Calculated properties

We ran GW (G0W0@r²SCAN) on Mg3SeTe2 in Cc (start: r²SCAN) and found that its theoretical band gap is 4.05 eV.
When Ag2Al2SeS3 in C2 is calculated with r2SCAN, the theoretical band gap is 2.31 eV.
When O2Rb2Sn in P212121 is calculated with HSEsol, the theoretical band gap is 2.97 eV.
When Na2W2O7 (sodium ditungstate) in P-1 is calculated with DD-RSH-CAM with spin-orbit coupling, the theoretical band gap is 6.61 eV.